{"compound": "the gas-phase oxidative addition Co(CO)2(NO) + NH3 → CoH(NH2)(CO)2(NO)", "method": "ωB97M-V//ωB97X-D3(BJ)", "remark": "this method missed its lab check on transition metals' reaction enthalpies; spin-contaminated; a species has a lower, rearranged form; the path may end in a higher isomer of the product", "298 K reaction enthalpy [kJ/mol]": 90.7, "reaction Gibbs energy ΔrG at 100 °C and 1 bar [kJ/mol]": 144.1, "reaction Gibbs energy ΔrG at 200 °C and 1 bar [kJ/mol]": 158.2, "reaction Gibbs energy ΔrG at 300 °C and 1 bar [kJ/mol]": 171.9, "reaction Gibbs energy ΔrG at 400 °C and 1 bar [kJ/mol]": 185.3}
{"compound": "gas-phase reaction CH3NCO → CH3 + NCO", "method": "r2SCAN+rVV10//PBE0-D3(BJ)", "remark": "not checked against measurements", "ΔH_298K of reaction [kJ/mol]": 357.8}
{"compound": "gas-phase reaction Mn(EtCp)2 + H2O → Mn(EtCp)(OH) + EtCpH", "method": "ωB97M(2)//PBE0-D3(BJ)", "remark": "not checked against measurements; the functionals disagree widely; far from the other functionals; a ground state's spin is unsure", "ΔH_298K for the reaction [kJ/mol]": 153.5}
{"compound": "gas-phase reaction ZnH(OiPr) → ZnH2 + Me2CO", "method": "r2SCAN-D4//PBE0-D3(BJ)", "remark": "not checked against measurements", "ΔH_298K for the reaction [kJ/mol]": 96.5}